First-principles data

We ran HSE06 hybrid DFT on a complex of a C vacancy and a Ti substitutional on Si in 4H-SiC (4H polytype, charge +1, spin 1/2, on the hexagonal site of C and the quasi-cubic site of Si, about Cs symmetry, nucleus: C with 4 Si at 1.88 to 1.90 Å, 5.74 Å from the atom with the most spin) and found that its isotropic ¹³C hyperfine coupling a is 7.84 MHz, its axial ¹³C hyperfine coupling b (A∥ = a + 2b) is 1.24 MHz, its net spin on the atom (in its Voronoi cell) is 0.012 electrons, its net s spin on the atom (in its PAW sphere) is 0.001 electrons and its net p spin on the atom (in its PAW sphere) is 0.006 electrons.